Calculated properties

HCN* dissociation to CH* + N* over N-precovered (12.1 nm⁻²), Si-terminated tetragonal WSi₂(112), A = 1.24 nm² by RPBE//rev-vdW-DF2 (remark: the surface itself rearranges; the layer rearranges into a higher form than its reference, and a lower one may exist; the layer has a lower arrangement that the search missed; the barrier may be too high, as the path starts above the reactants' lowest state; the saddle has no imaginary mode on a rigid slab; counts from the reactant's rearranged layer; the top may be too high, as its layer is in a higher form than the reactant's; may include a further rebuilding of the surface; a lower path, on which other bonds change too, may exist; the barrier may be too low, as DFT didn't follow the whole path) → ETS − E(separately adsorbed products) 2.05 eV
SiH₂Cl₂* → SiHCl₂* + H* step on Si-terminated CoSi₂(111) at a CO precoverage of 3.6 nm⁻², A = 1.12 nm² by RPBE//rev-vdW-DF2 → ETS − E(separately adsorbed products) 1.10 eV, energy of the activated complex relative to the reactant in the gas phase 1.21 eV